[LDA] BeSe (space group P-3m1): volume = 17.5 Å³ per atom
[r2SCAN] MnCoN2 (space group I-42d): volume = 9.4 Å³ per atom
[PBEsol] Hf3TiP4 (space group P-3m1): volume = 16.9 Å³ per atom
[MACE-MPA-0 (machine-learned potential)] Tl2BaPtO4 (space group I-4m2): volume = 19.0 Å³ per atom
[SevenNet-l3i5 (machine-learned potential)] KBa2O6I (space group R-3), -0.8% uniaxial strain along [11-20]: volume = 17.1 Å³ per atom
[PBEsol] Li5MnPt6 (space group Immm), spins alternating (001) planes: volume = 13.4 Å³ per atom
[r²SCAN+D3(BJ)] InGa2TeSe2 (space group P3m1), at 1.5 GPa: volume = 26.7 Å³ per atom
[HSE06] Nb2NiPt (space group Pmm2), at 2 GPa: volume = 15.0 Å³ per atom
[PET-OMAD-S (machine-learned potential)] Hg3PI3 (space group Pm): volume = 35.3 Å³ per atom
[PBEsol] WSTe (space group F-43m): volume = 21.8 Å³ per atom
[HSE06+D3] Ne (space group Im-3m), +2% biaxial strain in the (001) plane (remark: doubtful: two programs disagree under rVV10): volume = 18.1 Å³ per atom
[r2SCAN] In3BNAs3 (space group R3m): volume = 23.0 Å³ per atom
[PBEsol] Pb2SnS3 (space group Immm): volume = 25.0 Å³ per atom
[HSE06] Ti4PbSiN2 (space group P-6m2): volume = 13.5 Å³ per atom
[HSE06] WMo5N3 (space group P3m1): volume = 11.7 Å³ per atom
[PBEsol] Mg3Cu2O5 (space group Immm): volume = 10.0 Å³ per atom